DFT results

[PBEsol] Sn₈Ca₃Ba (R32, #155) (remark: without LO-TO splitting): top zone-centre optical mode = 182 cm^-1
[TM] AuIrSc₄ (P4/mmm, #123): atomic volume = 20.3 Å³ per atom
[PBEsol] Pb₂La₂S₃OCl₂ (Pm, #6): ΔHf = -1.75 eV atom⁻¹
[LDA] In₂Ni₆C (Fm3̄m, #225): atomic volume = 11.3 Å³ per atom
[SevenNet-l3i5 (machine-learned potential)] Ga₃NiSr (I4mm, #107): arithmetic mean of the Voigt and Reuss shear moduli = 21.48 GPa, E_VRH = 57.57 GPa, single-crystal elastic constant C11 = 85.35 GPa, single-crystal elastic constant C12 = 33.31 GPa, single-crystal elastic constant C13 = 53.28 GPa, single-crystal elastic constant C33 = 99.97 GPa
[PET-MAD-S 1.6 (machine-learned potential)] Al₂Ga₂InP₅ (I4̄m2, #119), cell parameters taken from InGa₂Al₂As₅: lowest optical phonon frequency at Γ (imaginary shown as negative) = 69.69 cm^-1
[PBEsol] Ga₄HgSb₄Te (R3m, #160), ε_[112̄0] = -1%, uniaxial: E_strain = 0.628 meV per atom, stress along the uniaxial loading direction (positive for tension) = -0.698 GPa
[B3LYP+SOC] CdAg₂SiSe₄ (I4̄2m, #121), ε_[001] = -0.5%, uniaxial: calculated direct band gap = 1.470 eV, E_strain = 0.066 meV per atom, stress along the uniaxial loading direction (positive for tension) = -0.160 GPa
[r2SCAN] Tl3TeBr (C2/m), +1.5% biaxial strain in the (100) plane (remark: without LO-TO splitting): top zone-centre optical mode = 102 cm^-1
[LDA] InAl₅Ni₂Co₄ (I4/mmm, #139): DOS within ~0.4 eV of EF = 0.575 states/eV per atom
[rev-vdW-DF2] Ge₂Sb₂S₂Te₃ (R3m, #160): calculated band gap Eg = 0.36 eV
[PBEsol] PtPd₃ (I4/mmm, #139): ρph(300 K) in the ab plane = 10.57 micro-ohm cm, c-axis electron-phonon resistivity at 300 K = 13.04 micro-ohm cm, total EPC strength λ = 0.395, conduction-electron mean free path at 300 K = 5.551 nm
[PET-MAD-S 1.6 (machine-learned potential)] Nb₃ZrC₂P₂ (P3m1, #156): bulk modulus B = 191 GPa
[r2SCAN+rVV10] PbMnTi (P6₃/mmc, #194) (remark: doubtful): atomic volume = 18.6 Å³ per atom
[r2SCAN+SOC] Ca2AuGa3 (Cm): atomic volume = 21.0 Å³ per atom
[r2SCAN] Cu₂YMg (Fm3̄m, #225): DOS within ~0.2 eV of EF = 0.748 states/eV per atom, mean Fermi velocity ⟨vF⟩ = 4.879 10⁵ m/s, arithmetic mean of the Voigt and Reuss shear moduli = 22.78 GPa, E_VRH = 62.08 GPa, single-crystal elastic constant C11 = 109.0 GPa, single-crystal elastic constant C12 = 58.16 GPa